Calculated properties

crystal & symmetry & system & method & remark & result \\
\hline
CdGe₂Y₂(221) surface & P4/mbm & - & DFT (r2SCAN) & - & surface energy 1.19 J/m2 \\
Ca₇N₆Sn & Ibam & - & hybrid DFT (HSE06) & - & calculated least direct gap 2.20 eV \\
Cd₇I₄₀MgRb₂₄ & I4̄m2 & - & HSEsol & - & net moment 0.00 μB/atom \\
InPrPt₄ & F4̄3m & - & DFT (r2SCAN) & 4f moments left out & net moment 0.00 μB/atom \\
orthorhombic calcium stannate & - & - & DD-RSH-CAM with spin-orbit coupling & - & calculated excess of the least direct gap over the band gap by DD-RSH-CAM 0.00 eV \\
Sr₂Ge (distrontium germanide) & Fm3̄m & NSP calculation & B3LYP & - & energy of formation -0.69 eV/atom \\
BaNb4O11 & P6322 & - & hybrid DFT (HSE06) & - & calculated least direct gap 4.31 eV \\
KCdCl₃ (potassium cadmium trichloride) & Pnma & (100) facet & r²SCAN+rVV10 & - & surface energy 0.34 J/m2 \\
Tl2Ag2GeTe4 & Fmm2 & - & DFT (r2SCAN) & - & calculated band gap 0.38 eV \\
BeHg₃Se₄ & I4̄2m & - & HSE06 with spin-orbit coupling where it matters, averaged at 300 K, over all directions & - & mean hole mass in HSE06 0.61 mₑ \\
Ca3SnSe4 & Pm-3m & - & r²SCAN+rVV10 & - & volume 26.1 Å³/atom \\
Zr3BiO & Cmcm & (150) surface & DFT (r2SCAN) & perhaps lowered by a distortion & surface energy 0.88 J/m2 \\